Computed values

The (10-10) surface plane of BaIrRh₂In₄ (R-3m) (6.5 Å film) was studied in r2SCAN+SOC (remark: doubtful: it includes the strain energy of another functional's geometry), where its E_surf equals 1.19 J m-2.
The (110) surface of Ti4AgZn (P4/mmm) (4.2 Å film) was studied in HSE06 (remark: doubtful: it includes the strain energy of another functional's geometry), where its E_surf equals 1.96 J m-2.
The (001) surface plane of Na₄UO₅ (I4/m) (6.9 Å film) was studied in PBEsol, where its E_surf equals 0.55 J m-2.
The (001) surface of CuPdBiSe3 (P212121) (13.3 Å film) was studied in HSE12 (remark: doubtful: it includes the strain energy of another functional's geometry), where its E_surf equals 0.18 J m-2.
Within PBEsol, the (11-20) surface plane of Mg₂SeTe (R-3m) (10.0 Å film) is found to have an E_surf of 0.68 J m-2.
Within PBEsol, the (11-20) surface plane of Ti₂Ir₃Sn₂ (R3m) (8.8 Å film) is found to have an E_surf of 1.52 J m-2.
The (010) surface plane of NbPdSi (Pnma) (5.6 Å film) was studied in HSE12s (remark: doubtful: it includes the strain energy of another functional's geometry), where its E_surf equals 2.52 J m-2.
The (100) surface of Mg6AgAl (I4/mmm) (4.5 Å film) was studied in HSE06 (remark: doubtful: it includes the strain energy of another functional's geometry), where its E_surf equals 0.77 J m-2.
Within PBEsol, the (001) surface plane of Ti₃MoRh (Cmcm) (6.6 Å film) is found to have an E_surf of 2.37 J m-2.
The (110) surface plane of Cs₂Zn₂STe₂ (C2/m) (12.4 Å film) was studied in HSE06, where its E_surf equals 0.16 J m-2.
The (010) surface plane of ZnVO₃ (Cmcm) (20.3 Å film) was studied in HSE06, where its E_surf equals 0.72 J m-2.
Within MACE-MPA-0 (machine-learned potential), the (100) surface plane of Co₄Ni₅ (I4/mmm) (11.0 Å film) is found to have an E_surf of 2.69 J m-2.
Within MEAM (force field), the (010) surface plane of Ni₅Al (Pmmn) (11.1 Å film) is found to have an E_surf of 2.08 J m-2.
Within r2SCAN, the (101) surface plane of silver tantalate (AgTaO₃) (P4/mbm) (8.0 Å film) is found to have an E_surf of 0.98 J m-2.
The (101) surface plane of TiVAs (P4/nmm) (9.5 Å film) was studied in r2SCAN, where its E_surf equals 2.45 J m-2.
The (11-20) surface plane of CoCuSnBi (P3m1) (8.1 Å film) was studied in r2SCAN, where its E_surf equals 1.04 J m-2.